Crystal; Space group; System; Functional; Result
HfN₄NbTi₂; P3m1, trigonal; -; DFT (PBEsol); bulk modulus B 296 GPa
Mo₄W₅; P3̄m1, trigonal; -; EAM (force field); min. optical phonon freq. at Γ (imag. as negative) 114.8 cm-1
Al₂PdRu; Fm3̄m, cubic; cell parameters taken from Hf₂RuPd; DFT (PBEsol); density of electronic states g(E) within roughly 0.2 eV on either side of the Fermi level 0.512 states/eV per atom
YZn₆Zr; P6̄m2, hexagonal; -; DFT-LDA; density of electronic states g(E) within roughly 0.2 eV on either side of the Fermi level 0.453 states/eV per atom